According to HSE06 on r2SCAN+rVV10 geometries, wurtzite AlN with Mg on 6.25% of the cation sites and compensating vacancies on 2.08% of the N sites (stress-free, one quasi-random Al45Mg3N47 cell) (remark: this method missed its lab check) has a calculated bandgap (counting any defect levels) of 2.53 eV.

At the HSE06 on r2SCAN+rVV10 geometries level, zincblende AlN with 4.17% Sb cation substitution (relaxed lattice parameters and positions (zero stress), one Al$_{46}$Sb$_2$N$_{48}$ SQS, no configurational averaging) (remark: this method missed its lab check) shows a calculated bandgap (counting any defect levels) of 1.46 eV.

At the LDA level, a bilayer of H-WSeTe (Se-W-Te from the bottom) on H-WSeTe (Te-W-Se from the bottom) in AbA CbC stacking (site order: bottom to top, uppercase = anion) (remark: not checked against measurements) shows a calculated bandgap of 0.73 eV.

According to HSE06 on r2SCAN+rVV10 geometries, Pca2₁ HfO$_2$ with 12.5% Gd on cation sites, compensated by vacancies on 3.12% of O sites ((111) film, equibiaxial strain +2%, one SQS realization, cell contents Hf$_{28}$Gd$_4$O$_{62}$) (remark: not checked against measurements; 4f levels left out) has a calculated bandgap (counting any defect levels) of 5.37 eV.

At the PBEsol level, Ba-substituted Pbca HfO$_2$ (antipolar orthorhombic), Ba/(all cations) = 6.25%, compensating O vacancy site fraction = 3.12% (on a (111) polar-phase template at +2% epitaxial strain, in its own energetically favored orientation, one Hf$_{30}$Ba$_2$O$_{62}$ quasirandom configuration) (remark: not checked against measurements) shows a calculated bandgap (counting any defect levels) of 4.04 eV.

According to DD-PBE0 on r2SCAN+rVV10 geometries, a (111) superlattice of perovskite BaTiO3 and BaSnO3 (3 and 1 cation planes in turn, stress-free, space group C2) (remark: not checked against measurements) has a calculated bandgap of 3.95 eV.

At the HSE06 on r2SCAN+rVV10 geometries level, a 180°-rotated stack of CdI$_2$-type monolayer ZnCl$_2$ on monolayer HfS$_2$ with AbC AcB registry (stacking sequence read from the bottom up, capital letters denote anions, lattice-matched by strain) (remark: not checked against measurements) shows a calculated bandgap of 1.95 eV.

According to HSE06 on r2SCAN+rVV10 geometries, perovskite CaTiO3 with 6 Sr for Ca and 6 Zr for Ti in 8 formula units (one quasi-random cell, stress-free, space group P1) (remark: not checked against measurements) has a calculated bandgap of 4.69 eV.

At the LDA level, a bilayer of H-MoSeTe (Se-Mo-Te from the bottom) in AbA CaC stacking (sites lettered from the bottom, anions in capitals) (remark: not checked against measurements) shows a calculated bandgap of 0.76 eV.

According to PBEsol, Hf$_{0.75}$Zr$_{0.25}$O$_2$ in the tetragonal P42/nmc structure with La replacing 6.25% of the cations, charge-balanced by vacancies on 1.56% of the O sites (relaxed lattice parameters and positions (zero stress), one Hf$_{23}$Zr$_7$La$_2$O$_{63}$ SQS, no configurational averaging) (remark: not checked against measurements; the tetragonal cell is distorted, and is tetragonal only on average) has a calculated bandgap (counting any defect levels) of 3.80 eV.

According to HSE06 on r2SCAN+rVV10 geometries, Se-substituted polar orthorhombic ZrO$_2$ (Pca2_1) with Se on 3.12% of the anion sites (Zr$_{32}$O$_{62}$Se$_2$ supercell, cell shape and volume relaxed to zero stress) (remark: not checked against measurements) has a calculated bandgap (counting any defect levels) of 3.10 eV.

According to HSE06 on r2SCAN+rVV10 geometries, antipolar orthorhombic (Pbca) Hf$_{0.5}$Zr$_{0.5}$O$_2$ co-doped with 6.25 cat.% Ge and 6.25 cat.% Ti (relaxed lattice parameters and positions (zero stress), one Hf$_{14}$Zr$_{14}$Ge$_2$Ti$_2$O$_{64}$ SQS, no configurational averaging) (remark: not checked against measurements) has a calculated bandgap (counting any defect levels) of 4.45 eV.

According to HSE06 on r2SCAN+rVV10 geometries, Zn-Ge co-doped h-BN-like AlN (16.7% Zn, 16.7% Ge of cation sites), constrained to be planar (relaxed lattice parameters and positions (zero stress), one Al$_{32}$Zn$_8$Ge$_8$N$_{48}$ SQS, no configurational averaging) (remark: this method missed its lab check) has a calculated bandgap (counting any defect levels) of 2.45 eV.